DFT results

HSE06-D3(BJ)//r2SCAN+rVV10 run on Si0.5Ge0.5(100)-(2×1), with one F on each dimer atom, etch step (*Ge)GeF3 + HF(g) → *GeH + GeF4(g) (HF breaking the last Ge-Ge back bond; once the site has reacted with 2 F2), 1.22 nm² cell (remark: r2SCAN+rVV10 missed its lab check on barriers; one random arrangement of the alloy) finished: activation barrier (from the adsorbed state) = 2.09 eV, transition-state energy (relative to the separated reactants) = 1.73 eV, reverse barrier (from the adsorbed products) = 1.76 eV
optB88-vdW//rev-vdW-DF2 run on reaction Ru(dmbd)(CO)3* → Ru(dmbd)(CO)2* + CO* on Ru(10-15) precovered with 5.9 O per nm², 1.69 nm² cell, dmbd: 2,3-dimethylbutadiene (remark: the same calculation in rev-vdW-DF2 missed its lab check on clean surfaces' barriers; the search may have missed a lower arrangement of the layer; the clean surface was searched harder than the layer; it binds differently on the clean surface) finished: energy of the transition state less that on the clean surface, both relative to the gas = 1.57 eV
r2SCAN on r2SCAN+rVV10 geometries run on adsorbate-free CoSi2(111) cut to expose an intact Si-Co-Si sandwich layer, N atom (bonded to 2 C and Si, and to Si of the surface) of intact adsorbed SiH3(NMe2), coverage = 0.91/nm2 (remark: at best metastable, as a reacted form is lower) finished: Bader charge of N (ground state) = -1.61 e, Bader charge of N (with the core hole, counting its charge) = -1.39 e, adsorbate's gain of Bader electrons with the core hole (which overstates the charge transfer) = 0.38
ωB97M-V//ωB97X-D3(BJ) run on gaseous W(CH3O)2Br3 finished: ground-state spin multiplicity = 2